First-principles data

| Compound | Space group | Method | Result |
|---|---|---|---|
| cubic Cs2SCl6 | No. 225 | AK13 | calculated smallest direct gap 2.841 eV |
| monoclinic LiSe8 | No. 12 | DFT-LDA | density of states within about 0.4 eV of the Fermi level 0.292 states/eV per atom |